Calculated properties

* CrGaSe3 (Pnma): r2SCAN and PBEsol+U optical dielectric constant 8.74, ionic dielectric constant 2.36, refraction index 2.96, birefringence Δn 0.360, normal-incidence reflectivity from ε_∞ 0.244, electronic polarizability 20.8 Å³ per formula unit
* MgZn3Se4 (I-42m): r2SCAN optical dielectric constant 5.77, ionic dielectric constant 2.95, refraction index 2.40, birefringence Δn 0.000, normal-incidence reflectivity from ε_∞ 0.170, electronic polarizability 27.7 Å³ per formula unit
* BaNi4O8 (R-3m): r2SCAN+U and HSE06 optical dielectric constant 5.71, ionic dielectric constant 4.94, refraction index 2.39, birefringence Δn 0.963, normal-incidence reflectivity from ε_∞ 0.168, electronic polarizability 25.9 Å³ per formula unit
* AgAsF7 (Imma): HSE06 optical dielectric constant 2.36, refraction index 1.54, birefringence Δn 0.377, normal-incidence reflectivity from ε_∞ 0.045, electronic polarizability 10.3 Å³ per formula unit
* ZnCa2SbP (P21/m): r2SCAN and r2SCAN+rVV10 optical dielectric constant 9.50, ionic dielectric constant 6.81, refraction index 3.08, birefringence Δn 0.517, normal-incidence reflectivity from ε_∞ 0.260, electronic polarizability 23.2 Å³ per formula unit
* β-K2SO4-type Tl2SeO4: HSE06 optical dielectric constant 3.60, refraction index 1.90, birefringence Δn 0.035, normal-incidence reflectivity from ε_∞ 0.096, electronic polarizability 14.7 Å³ per formula unit [expt.: refractive index = 1.9592 (at 589 nm, middle principal value)]
* Hf4CaSr3O12 (Pm): HSE06 optical dielectric constant 3.87, refraction index 1.97, birefringence Δn 0.010, normal-incidence reflectivity from ε_∞ 0.106, electronic polarizability 31.3 Å³ per formula unit
* potassium rhodizonate (KC3O3): HSE06 optical dielectric constant 3.24, refraction index 1.80, birefringence Δn 0.612, normal-incidence reflectivity from ε_∞ 0.082, electronic polarizability 10.2 Å³ per formula unit